Compound; Case; Functional; Remark; Result
bare W(110) surface; "band of the C-C stretch of CH bonded to two C and W (mixed with the bend of CH bonded to two C and W; the higher in wavenumber of 2 such; 2 modes per cell) at the reacting site after the step RuCp2 → Ru(C5H5)* + C5H5*, 1.1 nm² surface cell"; PBEsol; "not checked against measurements; the product may have lower forms"; per-cell infrared absorption intensity for light polarized normal to the surface 0.1 km/mol
α-cristobalite SiO2(101) with 4.9 single silanols per nm²; band of the O-H stretch of hydrogen-bonded OH bonded to Hf and Si (one mode per cell) at the reacting site before the step O-HfI3* + NH3 → O-HfI2(NH2)* + HI (earlier: HfI4 binds at O-H and loses I as HI), 1.6 nm² cell; r2SCAN+rVV10; not checked against measurements; per-cell infrared absorption intensity for light polarized normal to the surface 2.0 km/mol
p(2×2) asymmetric-dimer phase of bare Si(100); "band of the C-C stretch of CH bonded to two C and Hf (mixed with the bend of CH bonded to two C and Hf; the higher in wavenumber of 2 such; 2 modes per cell) at the reacting site after the step HfCp(NMe2)3 → Hf(C5H5)(NMe2)2* + NMe2*, 1.2 nm² surface cell"; rev-vdW-DF2; "not checked against measurements; the product may have lower forms"; per-cell infrared absorption intensity for light polarized normal to the surface 1.1 km/mol
pristine GaN(10-10); "band of the umbrella of CH3 bonded to N (mixed with the antisymmetric deformation of CH3 bonded to N; 7 modes per cell) at the reacting site after the step Hf(NMe2)4 → Hf(NMe2)3* + NMe2*, 1.0 nm² surface cell"; r2SCAN+rVV10; "not checked against measurements; the product may have lower forms"; per-cell infrared absorption intensity for light polarized normal to the surface 0.9 km/mol
MgO(111) bearing 13.1 bridging OH per nm²; "band of the antisymmetric Hf-N stretch of N bonded to two C and Hf (mixed with the rock of CH3 bonded to N; one mode per cell) at the reacting site after the step O-H* + Hf(NMe2)4 → O-Hf(NMe2)3* + HNMe2, 0.9 nm² surface cell"; r2SCAN+rVV10; "not checked against measurements; the product may have lower forms"; per-cell infrared absorption intensity for light polarized normal to the surface 0.2 km/mol
amorphous Si3N4 with 4.3 NH2/nm² and 4.3 NH/nm²; "band of the antisymmetric C-H stretch of CH3 bonded to N (the 3rd highest in wavenumber of 3 such; 3 modes per cell) at the reacting site after the step N-H* + Hf(NMe2)4 → N-Hf(NMe2)3* + HNMe2, 1.2 nm² surface cell"; r2SCAN+rVV10; "not checked against measurements; one small patch, and a learned potential made the glass; the product may have lower forms"; per-cell infrared absorption intensity for light polarized normal to the surface 27 km/mol
hydroxyl-covered (0001) face of alpha-Al2O3 with 15.3 bridged OH groups/nm²; "band of the Ti-O stretch of O bonded to two Al and Ti (mixed with the Al-O stretch of O bonded to two Al and Ti; one mode per cell) at the reacting site after the step O-SiMe3* + TiCl4 → O-TiCl3* + SiMe3Cl (earlier: SiMe3(NMe2) binds at O-H and loses NMe2 as HNMe2), 1.4 nm² surface cell"; PBEsol; "not checked against measurements; the product may have lower forms; rough, from few k-points"; in-plane IR intensity per cell (x + y) 150 km/mol
bare Ir(111) surface; "band of the bend of CH bonded to two C and Ru (the 5th highest in wavenumber of 5 such; 3 modes per cell) at the reacting site after the step Ru(EtCp)2 → C14H17Ru* + H* (Ru(EtCp)2 dissociates at a C-H bond of an ethyl's CH3), 1.0 nm² surface cell"; r2SCAN+rVV10; "not checked against measurements; the product may have lower forms"; per-cell infrared absorption intensity for light polarized normal to the surface 12 km/mol